Calculated properties

compound  space group  case  method  remark  result
PtSn2ZrSe8  C2, no. 5  -  r²SCAN+rVV10  -  volume 25.1 Å³/atom
Cu3FeHf4  Pmmm, no. 47  Cd at the Cu position (Cd_{Cu}) (next to 4 Cu, 2 Fe and 8 Hf), sublattice concentration 1/12  r2SCAN  doubtful: the cells may differ in a second way, such as a distortion that only some of them made, so their differences needn't come from the stated change  substitution energy 0.71 eV
Pb3S2Te  P-1, no. 2  -  r2SCAN  -  lattice constant a 4.353 Å; lattice constant b 7.505 Å; lattice constant c 11.55 Å
PdNi7Se8  P-3m1, no. 164  -  vdW-DF-cx  doubtful: it includes the strain energy of another functional's geometry  energy of mixing from PdSe and NiSe in the P63/mmc structure 16.52 meV/atom
SrSiAs2(110) slab  I-42d, no. 122  7.5-Å-thick slab  r2SCAN  -  electron affinity 2.76 eV
HfZrGe2  Pmc21  (010) surface, 16.0 Å film  PBEsol  -  density of states within about 0.2 eV of the Fermi level 0.637 states/eV per atom
CdAg2SiTe4(100) slab  I-42m, no. 121  9.4-Å-thick slab  HSE06  -  calculated smallest direct gap 1.224 eV
Au5Ba2Sb3  P-4m2, no. 115  -  MS0  -  density of states within about 0.4 eV of the Fermi level 0.331 states/eV per atom
Chevrel phase Mo6CeS8  -  Cr at the Mo position (Cr_{Mo}), sublattice concentration 1/12  PBEsol  -  lattice constant a 8.918 Å; lattice constant c 11.32 Å; mean distance from the doped site to its 9 nearest neighbours 2.489 Å; change in volume per atom -1.084 %
SnHgCu2Se2Te2  C2, no. 5  -  HISS  -  density of states within about 0.4 eV of the Fermi level 0.013 states/eV per atom
ULaAs2(110) slab  P4/mmm, no. 123  5.9-Å-thick slab  PBEsol  -  net moment 0.72 μB/atom
ZnSrCl4  C2/c, no. 15  In at the Zn position (In_{Zn}), sublattice concentration 1/4  LDA  -  net spin moment of the cell 0.988 μB; largest spin moment on one atom 0.253 μB